Task: estimate the evGW@r²SCAN result for tetragonal Ba2AgLiTe2F2 [P-4m2, #115].
Answer: onset of strong absorption (10 per μm) 4.325 eV, reflectance at 589 nm 14.84 %, refractive index at 589 nm 2.253, extinction coefficient at 589 nm 0.000, refractive index at 193 nm 2.352 and extinction coefficient at 193 nm 1.962